Calculations on the gas-phase reaction ZrF(OH)3 → Zr(OH)3 + F with a collision-limit estimate on ωB97M(2)//PBE0-D3(BJ) (remark: not checked against measurements) yield an upper bound on log10(k∞/s⁻¹) at 200 °C of -54.1, an upper bound on log10(k∞/s⁻¹) at 300 °C of -41.8 and an upper bound on log10(k∞/s⁻¹) at 400 °C of -33.2.

Calculations on the gas-phase reaction [NiCl2]2 → 2 NiCl2 with a collision-limit estimate on PBE0-D3(BJ) (remark: not checked against measurements; a ground state's spin is unsure) yield an upper bound on log10(k∞/s⁻¹) at 200 °C of 2.7, an upper bound on log10(k∞/s⁻¹) at 300 °C of 5.2 and an upper bound on log10(k∞/s⁻¹) at 400 °C of 7.0.

Calculations on the gas-phase reaction SnH2Cl2 → SnHCl2 + H with a collision-limit estimate on ωB97M(2)//PBE0-D3(BJ) (remark: not checked against measurements) yield an upper bound on log10(k∞/s⁻¹) at 200 °C of -16.5, an upper bound on log10(k∞/s⁻¹) at 300 °C of -10.7 and an upper bound on log10(k∞/s⁻¹) at 400 °C of -6.5.

With a collision-limit estimate on r2SCAN-D4//PBE0-D3(BJ), we obtain for the gas-phase reaction W(C6H6)(CO)3 → W(C6H6)(CO)2 + CO (remark: not checked against measurements; a ground state's spin is unsure) an upper bound on log10(k∞/s⁻¹) at 200 °C of -12.4, an upper bound on log10(k∞/s⁻¹) at 300 °C of -7.1 and an upper bound on log10(k∞/s⁻¹) at 400 °C of -3.3.

Calculations on the gas-phase reaction GeMe(OMe)3 → GeMe(OMe)2 + OMe with a collision-limit estimate on ωB97M-V//PBE0-D3(BJ) (remark: not checked against measurements) yield an upper bound on log10(k∞/s⁻¹) at 200 °C of -22.6, an upper bound on log10(k∞/s⁻¹) at 300 °C of -15.3 and an upper bound on log10(k∞/s⁻¹) at 400 °C of -10.1.

With a collision-limit estimate on r2SCAN-D4//PBE0-D3(BJ), we obtain for the gas-phase reaction AlMe2Cl → AlMe2 + Cl (remark: not checked against measurements) an upper bound on log10(k∞/s⁻¹) at 200 °C of -39.2, an upper bound on log10(k∞/s⁻¹) at 300 °C of -29.5 and an upper bound on log10(k∞/s⁻¹) at 400 °C of -22.7.

Calculations on the gas-phase reaction ZnCl2(OH2) → ZnCl2 + H2O with a collision-limit estimate on CCSD(T)//PBE0-D3(BJ) (remark: not checked against measurements) yield an upper bound on log10(k∞/s⁻¹) at 200 °C of 9.1, an upper bound on log10(k∞/s⁻¹) at 300 °C of 10.2 and an upper bound on log10(k∞/s⁻¹) at 400 °C of 10.9.

Calculations on the gas-phase reaction Ti(SiH3)4 → Ti(SiH3)3 + SiH3 with a collision-limit estimate on ωB97M(2)//PBE0-D3(BJ) (remark: not checked against measurements; a species has a lower, rearranged form) yield an upper bound on log10(k∞/s⁻¹) at 200 °C of -0.8, an upper bound on log10(k∞/s⁻¹) at 300 °C of 2.6 and an upper bound on log10(k∞/s⁻¹) at 400 °C of 4.9.

With a collision-limit estimate on ωB97M(2)//PBE0-D3(BJ), we obtain for the gas-phase reaction CI4 → CI3 + I (remark: not checked against measurements) an upper bound on log10(k∞/s⁻¹) at 200 °C of -0.2, an upper bound on log10(k∞/s⁻¹) at 300 °C of 2.9 and an upper bound on log10(k∞/s⁻¹) at 400 °C of 5.1.

Calculations on the gas-phase reaction [Sr(NMe2)2]2 → 2 Sr(NMe2)2 with a collision-limit estimate on ωB97M(2)//PBE0-D3(BJ) (remark: not checked against measurements) yield an upper bound on log10(k∞/s⁻¹) at 200 °C of -10.5, an upper bound on log10(k∞/s⁻¹) at 300 °C of -5.4 and an upper bound on log10(k∞/s⁻¹) at 400 °C of -1.8.

With a collision-limit estimate on CCSD(T)//PBE0-D3(BJ), we obtain for the gas-phase reaction SiCl3(NC4H8) → SiCl3 + NC4H8 (NC4H8: pyrrolidino) (remark: not checked against measurements) an upper bound on log10(k∞/s⁻¹) at 200 °C of -25.7, an upper bound on log10(k∞/s⁻¹) at 300 °C of -17.8 and an upper bound on log10(k∞/s⁻¹) at 400 °C of -12.2.

Calculations on the gas-phase reaction Te(iBu)2 → Te(iBu) + iBu with a collision-limit estimate on PBE0-D3(BJ) (remark: not checked against measurements) yield an upper bound on log10(k∞/s⁻¹) at 200 °C of -3.5, an upper bound on log10(k∞/s⁻¹) at 300 °C of 0.7 and an upper bound on log10(k∞/s⁻¹) at 400 °C of 3.7.